DFT results

| formula | space group | functional | remark | net magnetization [Bohr magnetons per atom] |
|---|---|---|---|---|
| Ca4N2F | P4/mmm, no. 123 | DFT (r2SCAN) | - | 0.14 |
| HgZn2S3 | Imm2, no. 44 | hybrid DFT (HSE06) | - | 0.00 |
| Hg3GeTe5 | C2221 | r2SCAN+rVV10 | - | 0.00 |
| K3Na2AlGe2S8 | P1, no. 1 | DFT (r2SCAN) | - | 0.00 |
| IrPTe | P2_13, no. 198 | DFT (r2SCAN) | - | 0.00 |
| SrB2O4 (strontium metaborate) | P2_1/c, no. 14 | DFT (r2SCAN) | - | 0.00 |
| BiScO4 | I-4m2 | hybrid DFT (HSE06) | - | 0.00 |
| Pb2TiO4 | P42/mbc | r2SCAN+U | - | 0.00 |
| AgSe | Pa-3 | DFT (r2SCAN) | - | 0.00 |
| NaSbP2S6 | P2_1, no. 4 | DFT (r2SCAN) | - | 0.00 |
| Cd2AsP | P2_1/c, no. 14 | HSEsol | - | 0.00 |
| rock salt ThGe | - | DFT (r2SCAN) | - | 0.00 |
| Hf4Ru7As6 | Amm2, no. 38 | DFT (r2SCAN) | - | 0.00 |
| Na2MgSi | P4/nmm, no. 129 | HSE06+D3 | - | 0.00 |
| Y3C2Cl | P-3m1 | hybrid DFT (HSE06) | - | 0.00 |
| Ca2YCu3O6 | C2/m, no. 12 | DFT (r2SCAN) | - | 0.00 |
| BiMgCdAlTe2 | Imm2, no. 44 | r2SCAN+rVV10 | - | 0.00 |
| Lu2BiGa3Mo2O12 | I4_1/acd, no. 142 | r2SCAN+U | the magnetic order is undecided | 0.00 |
| Ag2BeSiSe4 | Pmn2_1, no. 31 | DFT (r2SCAN) | - | 0.00 |
| KTe2O6 | C2/m, no. 12 | DFT (r2SCAN) | - | 0.00 |
| LaScPd2Bi2 | R3m, no. 160 | DFT (PBEsol) | - | 0.00 |
| Nb5PS4 | P-6m2 | DFT (r2SCAN) | - | 0.00 |
| NaPd3Tl5 | P6/mmm, no. 191 | DFT (r2SCAN) | - | 0.00 |
| MnFe2CrO6 | P1, no. 1 | r2SCAN+U | - | 0.30 |
| Pd4Au3Pb | P4/mmm, no. 123 | DFT (r2SCAN) | - | 0.00 |
| Y4Zn3Ga | R-3m, no. 166 | DFT (r2SCAN) | - | 0.00 |
| Y2InN | Cmcm, no. 63 | DFT (r2SCAN) | the magnetic order is undecided | 0.15 |
| KI (potassium iodide) | P6_3/mmc, no. 194 | r2SCAN+rVV10 | - | 0.00 |
| P2O5 | C2/c | DFT (PBEsol) | - | 0.00 |
| IrBe2Al | Fm-3m, no. 225 | DFT (r2SCAN) | - | 0.00 |
| AgPb2Zn2GaW2O12 | Pm, no. 6 | r2SCAN+U | - | 0.00 |
| ThTe (thorium monotelluride) | Fm-3m, no. 225 | r2SCAN+rVV10 | - | 0.00 |